Computed values

Crystal & Case & Method & Remark & Result \\
\hline
gas-phase ligand exchange between MoCl$_{4}$ and Al(CH$_{3}$)$_{3}$ to form Mo(CH$_{3}$)Cl$_{3}$ and Al(CH$_{3}$)$_{2}$Cl & - & r2SCAN-D4 on a saddle from the learned potential OrbMol-v2 & not checked against measurements; DFT didn't confirm this saddle & transition-state electronic energy relative to the separated reactants (triplet path, step 2 of 2) -84.4 kJ/mol \\
gas-phase ligand exchange between RhCl(CO)$_{2}$ and Zn(C$_{2}$H$_{5}$)$_{2}$ to form Rh(C$_{2}$H$_{5}$)(CO)$_{2}$ and Zn(C$_{2}$H$_{5}$)Cl & - & PW6B95-D3(BJ) on a saddle from the learned potential OrbMol-v2 & not checked against measurements; DFT didn't confirm this saddle & electronic energy of the transition state for step 2 of 2 on the singlet pathway relative to the separated reactants -166.3 kJ/mol \\
bimolecular oxidative-addition reaction between PtCl2(CO)2(g) and CH3CH2I(g) producing Pt(C2H5)Cl2I(CO)2(g) & - & ωB97M-V on a saddle from the learned potential OrbMol-v2 & not checked against measurements; DFT didn't confirm this saddle; backside and radical paths weren't searched & singlet TS electronic energy with respect to the isolated reactants 201.4 kJ/mol \\
gas-phase reaction HfI4 + SiH3OSiOSiH3 → Hf(SiI(OSiH3)2)I3 & second reactant: a molecular model of a twofold Si, which is a silylene; surface modeled: silica & PBE0-D3(BJ) on a saddle from the learned potential OrbMol-v2 & not checked against measurements; DFT didn't confirm this saddle & singlet TS electronic energy with respect to the isolated reactants -96.1 kJ/mol \\
the gas-phase protolysis Hf(CH3O)4 + HCl → Hf(CH3O)3Cl + CH3OH & - & PBE0-D3(BJ) on a saddle from the learned potential OrbMol-v2 & not checked against measurements; DFT didn't confirm this saddle & singlet TS electronic energy with respect to the isolated reactants -30.8 kJ/mol \\
the gas-phase oxidative addition W(CO)5 + SiH4 → WH(SiH3)(CO)5 & - & PW6B95-D3(BJ) on a saddle from the learned potential OrbMol-v2 & not checked against measurements; DFT didn't confirm this saddle & electronic energy of the transition state for step 2 of 2 on the singlet pathway relative to the separated reactants -93.9 kJ/mol \\
the gas-phase oxidative addition RhCl(PF3) + H2 → RhH2Cl(PF3) & - & r2SCAN-D4 on a saddle from the learned potential OrbMol-v2 & not checked against measurements; DFT didn't confirm this saddle & electronic energy of the transition state for step 2 of 2 on the singlet pathway relative to the separated reactants -120.0 kJ/mol \\
bimolecular gas-phase exchange RuOF4 + AlCl3 → RuOClF3 + AlCl2F & - & PW6B95-D3(BJ) on a saddle from the learned potential OrbMol-v2 & not checked against measurements; DFT didn't confirm this saddle & electronic energy of the transition state for step 1 of 2 on the singlet pathway relative to the separated reactants -71.3 kJ/mol \\
the gas-phase oxidative addition Pt(CH3)2 + CH4 → PtH(CH3)3 & - & ωB97M-V on a saddle from the learned potential OrbMol-v2 & not checked against measurements; DFT didn't confirm this saddle & singlet TS electronic energy with respect to the isolated reactants 64.2 kJ/mol \\
gas-phase addition pathway from MoOCl$_{4}$ + BH$_{3}$ to MoH(BH$_{2}$O)Cl$_{4}$ & - & PW6B95-D3(BJ) on a saddle from the learned potential OrbMol-v2 & not checked against measurements; DFT didn't confirm this saddle & electronic energy of the transition state for step 2 of 2 on the singlet pathway relative to the separated reactants -20.1 kJ/mol \\
abstraction SiH$_{2}$Cl$_{2}$(g) + OH(g) → SiHCl$_{2}$(g) + H$_{2}$O(g) & - & ωB97M-V on a saddle from the learned potential OrbMol-v2 & not checked against measurements; DFT didn't confirm this saddle & E$_{elec}$(TS) − E$_{elec}$(separated reactants) on the doublet surface -3.0 kJ/mol \\
gas-phase ligand exchange Rh(hfac)(CO)2 + Al(CH3)3 → Rh(CH3)(CO)2 + Al(hfac)(CH3)2 & hfac: hexafluoroacetylacetonate & PBE0-D3(BJ) on a saddle from the learned potential OrbMol-v2 & not checked against measurements; DFT didn't confirm this saddle & electronic energy of the transition state for step 2 of 2 on the singlet pathway relative to the separated reactants -76.0 kJ/mol \\
gas-phase ligand exchange between Ga(CH$_{3}$)$_{3}$ and Zn(C$_{2}$H$_{5}$)$_{2}$ to form Ga(C$_{2}$H$_{5}$)(CH$_{3}$)$_{2}$ and Zn(C$_{2}$H$_{5}$)(CH$_{3}$) & - & PBE0-D3(BJ) on a saddle from the learned potential OrbMol-v2 & not checked against measurements; DFT didn't confirm this saddle & singlet TS electronic energy with respect to the isolated reactants -25.8 kJ/mol \\
gas-phase oxidative addition Ru(cymene) + H2 → RuH2(cymene) & cymene: p-cymene & r2SCAN-D4 on a saddle from the learned potential OrbMol-v2 & not checked against measurements; DFT didn't confirm this saddle & transition-state electronic energy relative to the separated reactants (triplet path, step 1 of 2) -7.9 kJ/mol \\
abstraction Al(CH$_{3}$)$_{2}$Cl(g) + SiCl$_{3}$(g) → Al(CH$_{3}$)$_{2}$(g) + SiCl$_{4}$(g) & - & ωB97M-V on a saddle from the learned potential OrbMol-v2 & not checked against measurements; DFT didn't confirm this saddle & E$_{elec}$(TS) − E$_{elec}$(separated reactants) on the doublet surface -1.9 kJ/mol \\
gas-phase oxidative-addition pathway from NiCl$_{2}$ + HCl to NiHCl$_{3}$ & - & PBE0-D3(BJ) on a saddle from the learned potential OrbMol-v2 & not checked against measurements; DFT didn't confirm this saddle & transition-state electronic energy relative to the separated reactants (triplet path) 201.9 kJ/mol \\
gas-phase silylation CoCp(CO)2 + SiH4 → Co(SiH3)(CO)2 + CpH & - & ωB97M-V on a saddle from the learned potential OrbMol-v2 & not checked against measurements; DFT didn't confirm this saddle & singlet TS electronic energy with respect to the isolated reactants 195.2 kJ/mol \\
gas-phase ligand exchange Cu(acac)2 + AlCl3 → Cu(acac)Cl + Al(acac)Cl2 & acac: acetylacetonate & PBE0-D3(BJ) on a saddle from the learned potential OrbMol-v2 & not checked against measurements; DFT didn't confirm this saddle & E$_{elec}$(TS) − E$_{elec}$(separated reactants) on the doublet surface -117.5 kJ/mol \\
gas-phase oxidative addition IrCp(CO) + HI → IrHCpI(CO) & - & PW6B95-D3(BJ) on a saddle from the learned potential OrbMol-v2 & not checked against measurements; DFT didn't confirm this saddle; strong spin-orbit coupling is left out & transition-state electronic energy relative to the separated reactants (triplet path) -5.8 kJ/mol \\
gas-phase oxidative-addition pathway from Ni(CO)$_{3}$ + HCl to NiHCl(CO)$_{3}$ & - & ωB97M-V on a saddle from the learned potential OrbMol-v2 & not checked against measurements; DFT didn't confirm this saddle & singlet TS electronic energy with respect to the isolated reactants 55.9 kJ/mol \\
the gas-phase ligand exchange HfF4 + Al(C2H5)3 → Hf(C2H5)F3 + Al(C2H5)2F & - & ωB97M-V on a saddle from the learned potential OrbMol-v2 & not checked against measurements; DFT didn't confirm this saddle & electronic energy of the transition state for step 1 of 2 on the singlet pathway relative to the separated reactants -97.3 kJ/mol \\
silylation channel of the gas-phase RuCl4 + SiH4 reaction leading to Ru(SiH3)Cl3 + HCl & - & PBE0-D3(BJ) on a saddle from the learned potential OrbMol-v2 & not checked against measurements; DFT didn't confirm this saddle; a ground state's spin is unsure & singlet TS electronic energy with respect to the isolated reactants 72.4 kJ/mol; transition-state electronic energy relative to the separated reactants (triplet path) -6.4 kJ/mol \\
the gas-phase ligand exchange IrF6 + SiH2Cl2 → IrClF5 + SiH2ClF & - & PBE0-D3(BJ) on a saddle from the learned potential OrbMol-v2 & not checked against measurements; DFT didn't confirm this saddle; strong spin-orbit coupling is left out & transition-state electronic energy relative to the separated reactants (quartet path, step 1 of 2) 116.0 kJ/mol \\
homogeneous gas reaction of WO$_{3}$ with CO yielding WO$_{2}$ and CO$_{2}$ by transfer of an oxygen atom & - & ωB97M-V on a saddle from the learned potential OrbMol-v2 & not checked against measurements; DFT didn't confirm this saddle & electronic energy of the transition state for step 2 of 2 on the singlet pathway relative to the separated reactants 3.1 kJ/mol \\
gas-phase oxidative addition IrCp(CO) + Si2H6 → Ir(SiH3)2Cp(CO) & - & ωB97M-V on a saddle from the learned potential OrbMol-v2 & not checked against measurements; DFT didn't confirm this saddle; strong spin-orbit coupling is left out & transition-state electronic energy relative to the separated reactants (triplet path) -13.2 kJ/mol \\
silylation channel of the gas-phase RhCl3 + Si2H6 reaction leading to Rh(SiH3)Cl2 + SiH3Cl & - & PW6B95-D3(BJ) on a saddle from the learned potential OrbMol-v2 & not checked against measurements; DFT didn't confirm this saddle; a ground state's spin is unsure & transition-state electronic energy relative to the separated reactants (triplet path) -68.6 kJ/mol \\
gas-phase addition pathway from RuOF$_{4}$ + BH$_{3}$ to RuH(BH$_{2}$O)F$_{4}$ & - & PBE0-D3(BJ) on a saddle from the learned potential OrbMol-v2 & not checked against measurements; DFT didn't confirm this saddle & electronic energy of the transition state for step 1 of 2 on the singlet pathway relative to the separated reactants 0.3 kJ/mol; electronic energy of the transition state for step 2 of 2 on the singlet pathway relative to the separated reactants -30.4 kJ/mol \\
the gas-phase oxidative addition IrCp(CO) + CH4 → IrH(CH3)Cp(CO) & - & PW6B95-D3(BJ) on a saddle from the learned potential OrbMol-v2 & not checked against measurements; DFT didn't confirm this saddle; strong spin-orbit coupling is left out & electronic energy of the transition state for step 2 of 2 on the singlet pathway relative to the separated reactants -60.3 kJ/mol \\
gas-phase oxidative-addition pathway from CoCl$_{2}$ + NH$_{3}$ to CoH(NH$_{2}$)Cl$_{2}$ & - & PBE0-D3(BJ) on a saddle from the learned potential OrbMol-v2 & not checked against measurements; DFT didn't confirm this saddle & E$_{elec}$(TS) − E$_{elec}$(separated reactants) on the doublet surface 231.5 kJ/mol \\
gas-phase ligand exchange between RhF$_{6}$ and SiH$_{2}$Cl$_{2}$ to form RhClF$_{5}$ and SiH$_{2}$ClF & - & r2SCAN-D4 on a saddle from the learned potential OrbMol-v2 & not checked against measurements; DFT didn't confirm this saddle & transition-state electronic energy relative to the separated reactants (quartet path) 20.9 kJ/mol \\
gas-phase oxidative addition Ir(MeCp) + H2 → IrH2(MeCp) & - & r2SCAN-D4 on a saddle from the learned potential OrbMol-v2 & not checked against measurements; DFT didn't confirm this saddle; strong spin-orbit coupling is left out & transition-state electronic energy relative to the separated reactants (triplet path) 10.7 kJ/mol \\
gas-phase oxidative addition Ru(cymene) + SiH4 → RuH(cymene)(SiH3) & cymene: p-cymene & PBE0-D3(BJ) on a saddle from the learned potential OrbMol-v2 & not checked against measurements; DFT didn't confirm this saddle & singlet TS electronic energy with respect to the isolated reactants 40.6 kJ/mol \\